With HSE06 on r2SCAN geometries, we obtain for a Ga atom (bonded to 4 O; 3.98 Å from the defect) at interstitial H (charge +1; as a hydroxyl; nearest metals Ga at 2.4 Å, Ga at 2.5 Å, Zn at 2.9 Å, Zn at 3.1 Å and Ga at 3.2 Å) in a-InGaZnO4 at a low density of 5.24 g/cm³ (remark: such values missed their lab check; a learned potential made the glass) a C_Q(⁷¹Ga) of -35.8 MHz.
Calculations on a Ga atom (bonded to 5 O; 2.91 Å from the defect) (the higher in coupling of 2 such) at an O vacancy holding two H (charge 0; as two H on metals; the missing O was bonded to 3 Ga; nearest metals Ga at 1.6 Å, Ga at 1.8 Å, Ga at 2.7 Å, Ga at 2.8 Å and Ga at 3.4 Å) in Ga2O3 with an amorphous structure with LAK on r2SCAN geometries (remark: such values missed their lab check; a learned potential made the glass) yield a C_Q(⁷¹Ga) of 17.3 MHz.